Calculated properties

According to r²SCAN+rVV10, the band of the Si-H stretch of SiH bonded to four Si (one mode per cell) at the reacting site after the step PH3(g) → PH2* + H* (at an adatom and the nearest rest atom (bare Si and bare Si)) on clean Si(111)-2×2 with adatoms (1.5 nm² cell) (remark: the product may have lower forms) has a harmonic normal-mode frequency of 2127 cm⁻¹, a Morse-estimated fundamental ν01 of 2044 cm⁻¹ and a harmonic band position after H → D exchange of 1532 cm⁻¹.